Computed values

## CdGa2S2Se2 (space group P1, #1), constrained to the MnGa2S2Se2 lattice
HSE06 results
mean distance to the nearest neighbour: 2.355 Å
mean distance from the Cd site to its 4 nearest neighbours: 2.582 Å

## Zr8Au2GaPd (space group P422), on the lattice of Zr8Cu2GaPd
r²SCAN results
mean distance to the nearest neighbour: 2.764 Å
mean distance from the Au site to its 10 nearest neighbours: 2.810 Å

## MnFePtNi5 (space group Amm2), on the lattice of MnFeCoNi5
r²SCAN results
mean distance to the nearest neighbour: 2.436 Å
mean distance from the Pt site to its 12 nearest neighbours: 2.529 Å

## CrCo8 (space group I4/mmm), +2.4% uniaxial strain along [100], other dimensions held
PBEsol results
remark: doubtful
mean distance to the nearest neighbour: 2.451 Å
shortest distance from Co to its first shell of neighbours: 2.448 Å
longest distance from Co to its first shell of neighbours: 2.513 Å

## silver cadmium lead oxide Ag2CdPbO4 (space group P2/m, #10), constrained to the Na2CdPbO4 lattice
r²SCAN results
mean distance to the nearest neighbour: 2.267 Å
mean distance from the Ag site to its 6 nearest neighbours: 2.472 Å

## Sr-La-Cu-Ag compound SrLa2Cu3Ag3 (space group P-62m, #189), ε = +1.6% along [11-20], all other strain components zero
r²SCAN results
mean distance to the nearest neighbour: 2.824 Å
shortest distance from La to its first shell of neighbours: 3.252 Å
longest distance from La to its first shell of neighbours: 3.311 Å

## cobalt germanide CoGe2 (space group Cmce, #64), ε = +2% along [100], all other strain components zero
r²SCAN results
mean distance to the nearest neighbour: 2.461 Å
shortest distance from Co to its first shell of neighbours: 2.458 Å
longest distance from Co to its first shell of neighbours: 2.567 Å

## Mo4Cr3WMn4Ga4 (space group P-43m, #215), constrained to the Mo4Cr3WMn4Al4 lattice
PBEsol results
mean distance to the nearest neighbour: 2.550 Å
mean distance from the Ga site to its 14 nearest neighbours: 2.745 Å

## CoPt2 (space group Immm), spins up-up-down-down
PBEsol results
mean distance to the nearest neighbour: 2.641 Å

## W-Co-Al compound W3Co2Al3 (space group P-62m, #189), +2.4% equibiaxial strain in (11-20), other strain components zero
r²SCAN results
mean distance to the nearest neighbour: 2.609 Å
shortest distance from Co to its first shell of neighbours: 2.576 Å
longest distance from Co to its first shell of neighbours: 2.785 Å

## Np-Ga compound NpGa3 (space group P4/mmm, #123), ε = +2.25% along [110], all other strain components zero
PBEsol results
remark: not the ground state
mean distance to the nearest neighbour: 2.957 Å
shortest distance from Np to its first shell of neighbours: 2.957 Å
longest distance from Np to its first shell of neighbours: 3.023 Å

## Ir-Pt-Al compound Ir2PtAl3 (space group P4/mmm, #123), constrained to the Co2PtAl3 lattice
r²SCAN results
mean distance to the nearest neighbour: 2.513 Å
mean distance from the Ir site to its 8 nearest neighbours: 2.502 Å

## Ba3C (space group Cmme), on the lattice of Ba3O
r²SCAN results
mean distance to the nearest neighbour: 3.113 Å
mean distance from the C site to its 4 nearest neighbours: 2.629 Å

## C10H6Se2 (space group P-1, #2), constrained to the C10H6S2 lattice
HSE06+D3 results
mean distance to the nearest neighbour: 1.237 Å
mean distance from the Se site to its 2 nearest neighbours: 1.871 Å

## TiPtSe2Te2 (space group Cm, #8), constrained to the ZrPtSe2Te2 lattice
r2SCAN+rVV10 results
mean distance to the nearest neighbour: 2.563 Å
mean distance from the Ti site to its 8 nearest neighbours: 2.837 Å

## ZnIn4P4Se (space group R3m, #160), constrained to the ZnIn4P4S lattice
r²SCAN results
mean distance to the nearest neighbour: 2.478 Å
mean distance from the Se site to its 4 nearest neighbours: 2.547 Å